Computed values

## triclinic Li2CaMgBr4Cl2 (P1, triclinic), +2% uniaxial strain along [010]
GGA-PBEsol results
lowest optical phonon at the zone centre (negative if imaginary): 54.64 cm⁻¹
mean electronic relative permittivity: 3.324
long-wavelength refractive index (mean over directions): 1.823

## triclinic LuMoO4Br (P-1, triclinic)
GGA-PBEsol results
lowest optical phonon at the zone centre (negative if imaginary): 46.25 cm⁻¹

## monoclinic ScMo5 (C2/m, monoclinic), +0.75% biaxial strain in the (001) plane
SevenNet-0 (machine-learned potential) results
lowest optical phonon at the zone centre (negative if imaginary): 51.46 cm⁻¹

## Si3GeC6 (Cm), +1.5% biaxial strain in the (100) plane
PET-MAD-S 1.6 (machine-learned potential) results
lowest optical phonon at the zone centre (negative if imaginary): 181.2 cm⁻¹

## monoclinic SnSe2O6 (P2_1/c, monoclinic), -1.2% biaxial strain in the (100) plane
GGA-PBEsol results
lowest optical phonon at the zone centre (negative if imaginary): 29.45 cm⁻¹

## ZnIn4Sb4S (R3m)
r²SCAN results
lowest optical phonon at the zone centre (negative if imaginary): -25.34 cm⁻¹

## orthorhombic Hf2Zn2Sn (Cmmm, orthorhombic)
PET-OMat-S (machine-learned potential) results
lowest optical phonon at the zone centre (negative if imaginary): 56.08 cm⁻¹

## OsSi4P4 (P1), -3% uniaxial strain along [010]
r²SCAN results
lowest optical phonon at the zone centre (negative if imaginary): 192.6 cm⁻¹
mean electronic relative permittivity: 13.28
long-wavelength refractive index (mean over directions): 3.644

## cubic Mg2Si (Fm-3m, cubic), +3% biaxial strain in the (110) plane
GGA-PBEsol results
lowest optical phonon at the zone centre (negative if imaginary): 228.9 cm⁻¹

## TaZrMo2P4 (Amm2)
GGA-PBEsol results
lowest optical phonon at the zone centre (negative if imaginary): 112.9 cm⁻¹
electron-phonon coupling constant λ: 0.175
electrons' mean free path at 300 K: 10.44 nm

## orthorhombic Cd2HgBeS4 (Pmm2, orthorhombic)
r²SCAN results
lowest optical phonon at the zone centre (negative if imaginary): 29.62 cm⁻¹

## tetragonal K2MnCl4Br2 (I4/mmm, tetragonal), +2.4% biaxial strain in the (001) plane
MACE-MPA-0 (machine-learned potential) results
lowest optical phonon at the zone centre (negative if imaginary): -29.34 cm⁻¹

## Al3NPAs (P3m1), +1% uniaxial strain along [1-100]
PET-OMAD-S (machine-learned potential) results
lowest optical phonon at the zone centre (negative if imaginary): 47.46 cm⁻¹

## tetragonal CaYPt2 (P4/mmm, tetragonal), -1.5% uniaxial strain along [001]
LDA results
lowest optical phonon at the zone centre (negative if imaginary): 80.74 cm⁻¹

## trigonal Ta2Sn2S7Se (P3m1, trigonal), +0.75% uniaxial strain along [11-20]
r²SCAN+D3(BJ) results
lowest optical phonon at the zone centre (negative if imaginary): 17.45 cm⁻¹

## rhombohedral Ga3Al2P2N3 (R3m, rhombohedral)
GGA-PBEsol results
lowest optical phonon at the zone centre (negative if imaginary): 61.47 cm⁻¹